compound	space group	case	theory	mean distance to the closest neighbouring atom [Å]	average Pt-site bond length (8 nearest neighbors) [Å]
Pt5FeCr6	Immm	on the lattice of Cr6FeCo5	DFT (PBEsol)	2.251	2.518